C15 Ir2Sr; r2SCAN; electric field gradient (EFG) V_zz at iridium nuclei -18.3 ×10²¹ V/m²; EFG asymmetry (Ir) 0.00; magnitude of C_Q(Ir) 360 MHz; position of the highest-frequency peak in the iridium NQR spectrum 180 MHz
AuCuSr3 (C2/m); r2SCAN; electric field gradient (EFG) V_zz at gold nuclei -13.3 ×10²¹ V/m²; EFG asymmetry (Au) 0.33
Ti5Mn4Au (P4/mmm); r2SCAN; electric field gradient (EFG) V_zz at gold nuclei -19.1 ×10²¹ V/m²; EFG asymmetry (Au) 0.00; magnitude of C_Q(Au) 252 MHz; position of the highest-frequency peak in the gold NQR spectrum 126 MHz
Au2GaZr (I4/mmm); r2SCAN; electric field gradient (EFG) V_zz at gold nuclei -1.27 ×10²¹ V/m²; EFG asymmetry (Au) 0.00; magnitude of C_Q(Au) 16.8 MHz; position of the highest-frequency peak in the gold NQR spectrum 8.41 MHz
CoIrLaSn2 (P4/nmm); r2SCAN; electric field gradient (EFG) V_zz at lanthanum nuclei 0.76 ×10²¹ V/m²; EFG asymmetry (La) 0.04; magnitude of C_Q(La) 3.79 MHz; position of the highest-frequency peak in the lanthanum NQR spectrum 0.813 MHz; electric field gradient (EFG) V_zz at cobalt nuclei -1.40 ×10²¹ V/m²; EFG asymmetry (Co) 0.70
Ba3IrKO6 (R-3c); r2SCAN; electric field gradient (EFG) V_zz at iridium nuclei 23.2 ×10²¹ V/m²; EFG asymmetry (Ir) 0.21; magnitude of C_Q(Ir) 458 MHz; position of the highest-frequency peak in the iridium NQR spectrum 231 MHz
Ga3Ir2Rh (P4/mmm); r2SCAN; electric field gradient (EFG) V_zz at iridium nuclei -1.08 ×10²¹ V/m²; EFG asymmetry (Ir) 0.00; magnitude of C_Q(Ir) 21.3 MHz; position of the highest-frequency peak in the iridium NQR spectrum 10.7 MHz
F6HgNaRb2 (I4/mmm); r2SCAN; electric field gradient (EFG) V_zz at mercury nuclei -19.7 ×10²¹ V/m²; EFG asymmetry (Hg) 0.00; magnitude of C_Q(Hg) 185 MHz; position of the highest-frequency peak in the mercury NQR spectrum 92.4 MHz